formula	space group	system	theory	remark	result
K2CdSbH(100) surface	P21/m	14.1 Å thick film	LAK	-	computed band gap 1.00 eV
Au3Sb2	Pbam	(010) surface, 4.2 Å film	HISS+SOC	doubtful: it includes the strain energy of another functional's geometry	surface energy 0.35 J/m2
HfNiGe2(100) surface	Pmn21	5.8 Å thick film	PBEsol	-	work function 4.38 eV
CdI2	P-3m1	sheet, 2 layers	LDA	-	electron affinity 4.23 eV
NbMoS2Se2	Imm2	point defect V_Se^× (next to 3 Mo), 24-atom cell, chemical potentials of the pure elements	LDA	doubtful: it includes the strain energy of another functional's geometry	formation energy 3.51 eV
LaAg2Zn10	P-1	-	r2SCAN	doubtful	density of states within about 0.4 eV of the Fermi level 0.360 states/eV per atom
bismuth selenoiodide	P21/m	two-dimensional structure, number of layers: 1	LDA	-	hole mass (harmonic mean over directions) 0.850 m_e
PdCu2(001) surface	I4/mmm	8.9 Å thick film	vdW-DF-cx	-	density of states within about 0.2 eV of the Fermi level 0.319 states/eV per atom
Na3BrI2	Immm	(100) surface, 11.0 Å film	rSCAN	-	ionization potential 5.97 eV
BiGaSe3(110) surface	P21/m	13.9 Å thick film	HSE06	-	computed smallest direct gap 1.822 eV
Zr2CrZn	P4/mmm	Ni substituting for Cr, 1 in 8	r2SCAN	doubtful: the cells may be in different spin or electronic states, so their differences needn't come from the stated change	mean distance from the doped site to its 8 nearest neighbours 2.817 Å
BaIr8P4(110) surface	I4/m	22.0 Å thick film	HSE06	-	density of states within about 0.2 eV of the Fermi level 0.294 states/eV per atom
BaCuSn(010) surface	C2/m	4.4 Å thick film	r2SCAN	-	mean distance to the nearest neighbour 2.762 Å; distance between the film's outermost nuclei 3.014 Å
Ag2PdSnF8	P-1	-	r2SCAN	doubtful	hole mass (harmonic mean over directions) 4.291 m_e
Ti3Nb2Ru5	P2/m	-	PET-OMAD-S (machine-learned potential)	-	bulk modulus 219 GPa
CoCu2Al3(11-20) surface	P3m1	8.2 Å thick film	PET-OMat-S (machine-learned potential)	-	surface energy 1.41 J/m2